Calculated properties

Calculations on a Ga atom (bonded to 5 O at 1.88 to 2.08 Å) in amorphous In-Ga-O with In:Ga = 1:5 (pristine, quenched model 7) with DFT (r2SCAN) (remark: such values missed their lab check; a learned potential made the glass) yield a ⁷¹Ga QCC (C_Q) of -8.9 MHz and an EFG asymmetry parameter η of 0.80.

With DFT (r2SCAN), we obtain for a Ga atom (bonded to 4 O; 2.79 Å from the defect) at an O vacancy holding two H (charge +2; as one H on metal and a hydroxyl; the missing O was bonded to 3 Ga; nearest metals Ga at 1.8 Å, Ga at 2.3 Å, Ga at 2.7 Å, Ga at 3.0 Å and Ga at 3.0 Å) in amorphous In-Ga-O with In:Ga = 1:2 (remark: such values missed their lab check; a learned potential made the glass) a ⁷¹Ga QCC (C_Q) of -19.5 MHz and an EFG asymmetry parameter η of 0.81.

Calculations on a Ga atom (bonded to 4 O; 3.76 Å from the defect) at an O vacancy (charge 0; the missing O was bonded to 2 Ga and 1 Zn; nearest metals Ga at 1.5 Å, Ga at 1.6 Å, Zn at 2.7 Å, Ga at 3.0 Å and Ga at 3.5 Å) in amorphous In-Ga-Zn-O (In:Ga:Zn = 1:4:1) with LAK on r2SCAN geometries (remark: such values missed their lab check; a learned potential made the glass) yield a ⁷¹Ga QCC (C_Q) of 20.2 MHz.

With HSE06 on r2SCAN geometries, we obtain for a Ga atom (bonded to 4 O; 3.40 Å from the defect) at an O vacancy (charge +2; the missing O was bonded to 2 In and 1 Ga; nearest metals In at 2.1 Å, In at 2.4 Å, Ga at 2.8 Å, Ga at 3.1 Å and Zn at 3.3 Å) in amorphous In-Ga-Zn oxide (In:Ga:Zn = 2:3:1) (remark: such values missed their lab check; a learned potential made the glass; includes a lasting rearrangement of the glass) a ⁷¹Ga QCC (C_Q) of 16.4 MHz.

With DFT (r2SCAN), we obtain for a Ga atom (bonded to 5 O; to 4 O without the defect; 2.71 Å from the defect) at interstitial H (charge -1; as a hydroxyl; nearest metals Ga at 2.3 Å, Ga at 2.6 Å, Ga at 2.7 Å, Zn at 3.0 Å and Ga at 3.2 Å) in amorphous Ga-Zn-O with Ga:Zn = 5:1 (remark: such values missed their lab check; a learned potential made the glass; metals trap two of the electrons; includes a lasting rearrangement of the glass) a ⁷¹Ga QCC (C_Q) of 11.7 MHz and an EFG asymmetry parameter η of 0.37.

With LAK on r2SCAN geometries, we obtain for a Ga atom (bonded to 4 O; 2.53 Å from the defect) at an O vacancy holding two H (charge 0; as two H on metals; the missing O was bonded to 1 Ga and 3 Zn; nearest metals Zn at 1.9 Å, Zn at 2.0 Å, Zn at 2.5 Å, Ga at 3.2 Å and Zn at 3.3 Å) in amorphous In-Ga-Zn oxide (In:Ga:Zn = 2:1:3) (remark: such values missed their lab check; a learned potential made the glass; the sign means little, as η is near 1) a ⁷¹Ga QCC (C_Q) of 22.8 MHz.

With DFT (r2SCAN), we obtain for a Ga atom (bonded to 4 O; 2.92 Å from the defect) at an O vacancy with one H 3.2 Å away (charge -1; as H on metal; the missing O was bonded to 1 In and 2 Ga; the metals nearest to the vacant site are In at 1.7 Å, Ga at 1.7 Å, Ga at 2.2 Å, Ga at 2.6 Å and Ga at 3.5 Å) in amorphous In-Ga-O with In:Ga = 1:1 (remark: such values missed their lab check; a learned potential made the glass; metals trap two of the electrons, and in HSE06 such forms are almost never as stable as charge +1; includes a lasting rearrangement of the glass) a ⁷¹Ga QCC (C_Q) of 9.9 MHz and an EFG asymmetry parameter η of 0.40.

With HSE06 on r2SCAN geometries, we obtain for a Ga atom (bonded to 6 O at 1.95 to 2.13 Å) in amorphous-phase Ga2O3 (pristine, quenched model 8) (remark: such values missed their lab check; a learned potential made the glass) a ⁷¹Ga QCC (C_Q) of 15.8 MHz.

With DFT (r2SCAN), we obtain for a Ga atom (bonded to 5 O; to 4 O without the defect; 2.39 Å from the defect) at an O vacancy (charge +2; the missing O was bonded to 1 Ga and 2 Zn; nearest metals Zn at 1.9 Å, Ga at 2.4 Å, Zn at 2.4 Å, Ga at 2.7 Å and Zn at 2.8 Å) in amorphous Ga-Zn-O with Ga:Zn = 1:1 (remark: such values missed their lab check; a learned potential made the glass) a ⁷¹Ga QCC (C_Q) of -24.0 MHz and an EFG asymmetry parameter η of 0.50.

Calculations on a Ga atom (bonded to 4 O; 3.75 Å from the defect) at an O vacancy (charge +2; the missing O was bonded to 2 Ga and 1 Zn; nearest metals Zn at 2.4 Å, Ga at 2.5 Å, Ga at 2.8 Å, Ga at 2.9 Å and Zn at 3.3 Å) in amorphous Ga-Zn-O with Ga:Zn = 2:1 with DFT (r2SCAN) (remark: such values missed their lab check; a learned potential made the glass) yield a ⁷¹Ga QCC (C_Q) of 14.9 MHz and an EFG asymmetry parameter η of 0.38.

Calculations on a Ga atom (bonded to 4 O; 3.11 Å from the defect) at an O vacancy with one H 2.3 Å away (charge -1; as H on metal; the missing O was bonded to 1 Ga and 3 Zn; the metals nearest to the vacant site are Zn at 1.3 Å, Ga at 1.5 Å, Zn at 2.0 Å, Zn at 2.4 Å and Zn at 3.5 Å) in amorphous Ga-Zn-O with Ga:Zn = 1:5 with LAK on r2SCAN geometries (remark: such values missed their lab check; a learned potential made the glass; metals trap two of the electrons, and in HSE06 such forms are almost never as stable as charge +1) yield a ⁷¹Ga QCC (C_Q) of -17.4 MHz.

With HSE06 on r2SCAN geometries, we obtain for a Ga atom (bonded to 4 O; 3.09 Å from the defect) at interstitial H (charge -1; as a hydroxyl; nearest metals Ga at 2.4 Å, Zn at 2.6 Å, In at 3.0 Å, Ga at 3.1 Å and Ga at 3.5 Å) in amorphous In-Ga-Zn-O (In:Ga:Zn = 1:2:1) (remark: such values missed their lab check; a learned potential made the glass; it may ionize in a larger cell; metals trap two of the electrons, and in HSE06 such forms are almost never as stable as charge +1; the sign means little, as η is near 1) a ⁷¹Ga QCC (C_Q) of 17.1 MHz.

With DFT (r2SCAN), we obtain for a Ga atom (bonded to 4 O; 3.23 Å from the defect) at interstitial H (charge +1; as a hydroxyl; nearest metals Zn at 2.5 Å, In at 2.5 Å, Ga at 2.7 Å, In at 2.7 Å and In at 2.9 Å) in amorphous In-Ga-Zn-O (In:Ga:Zn = 2:1:1) (remark: such values missed their lab check; a learned potential made the glass; includes a lasting rearrangement of the glass) a ⁷¹Ga QCC (C_Q) of 18.9 MHz and an EFG asymmetry parameter η of 0.73.

Calculations on a Ga atom (bonded to 5 O; 3.66 Å from the defect) at interstitial H (charge -1; as H on metal; nearest metals In at 1.8 Å, In at 2.2 Å, Ga at 2.7 Å, Zn at 2.8 Å and Ga at 2.9 Å) in amorphous In-Ga-Zn oxide (In:Ga:Zn = 2:1:2) with DFT (r2SCAN) (remark: such values missed their lab check; a learned potential made the glass; usually not the lowest form at this charge) yield a ⁷¹Ga QCC (C_Q) of 9.9 MHz and an EFG asymmetry parameter η of 0.70.

Calculations on a Ga atom (with a share of the trapped electrons; neighbours O at 1.90, 1.97 and 1.97 Å; nearest metal In at 3.06 Å; 1.5 Å from the defect) at an O vacancy (charge 0; the missing O was bonded to 2 In and 1 Ga; nearest metals Ga at 1.5 Å, In at 1.9 Å, In at 2.4 Å, In at 3.2 Å and Ga at 3.3 Å) in amorphous In-Ga-O with In:Ga = 2:1 with LAK on r2SCAN geometries (remark: such values missed their lab check; a learned potential made the glass) yield a ⁷¹Ga QCC (C_Q) of 28.0 MHz and an EFG asymmetry parameter η of 0.14.

Calculations on a Ga atom (bonded to 4 O; to 5 O without the defect; 2.96 Å from the defect) at an O vacancy with one H 3.6 Å away (charge -1; as H on metal; the missing O was bonded to 2 In and 1 Ga; the metals nearest to the vacant site are Zn at 1.5 Å, In at 1.9 Å, Zn at 2.1 Å, Zn at 2.6 Å and Ga at 3.0 Å) in InGaZnO4 (amorphous, quench rate = 270 K/ps) with HSE06 on r2SCAN geometries (remark: such values missed their lab check; a learned potential made the glass; metals trap two of the electrons, and in HSE06 such forms are almost never as stable as charge +1; includes a lasting rearrangement of the glass) yield a ⁷¹Ga QCC (C_Q) of 14.2 MHz.

Calculations on a Ga atom (bonded to 4 O; 3.24 Å from the defect) at interstitial H (charge +1; as a hydroxyl; nearest metals In at 2.5 Å, Zn at 2.5 Å, Zn at 2.8 Å, In at 2.9 Å and In at 3.0 Å) in amorphous In-Ga-Zn oxide (In:Ga:Zn = 3:2:1) with DFT (r2SCAN) (remark: such values missed their lab check; a learned potential made the glass) yield a ⁷¹Ga QCC (C_Q) of 13.1 MHz and an EFG asymmetry parameter η of 0.86.